Simulation summary

optB86b-vdW predicts that the (001) surface plane of S2 Sn1 Sr1 in P2_1/m (thickness t = 11.8 Å) has an E_vac − E_VBM of 3.05 eV. SG4 gives the (100) surface plane of Na1 P1 Se3 in P-1 (thickness t = 5.9 Å) an E_vac − E_VBM of 5.36 eV. PBEsol+U gives the (11-20) surface plane of F6 In1 V1 Zn1 in P312 (thickness t = 5.3 Å) an E_vac − E_VBM of 5.62 eV. r²SCAN gives the (010) surface plane of Ba1 Cl1 N3 in P2_1/m (thickness t = 6.7 Å) an E_vac − E_VBM of 5.57 eV. HSE06 gives the (11-20) surface of MgHgZn2Te4 in P3m1 (6.6 Å film) an E_vac − E_VBM of 5.89 eV. LDA predicts that Se at the Te position in a sheet of WTe2 (tungsten telluride) (7.14% Se doping) (remark: doubtful) has an E_vac − E_VBM of 5.05 eV. HISS predicts that a (110) film of La2Ti2O7 (about 12 Å thick (on the ordered crystal's own axes)) has an E_vac − E_VBM of 7.68 eV. LDA gives the (110) surface plane of Au1 Cs1 Se3 in C2/c (thickness t = 11.0 Å) an E_vac − E_VBM of 5.04 eV.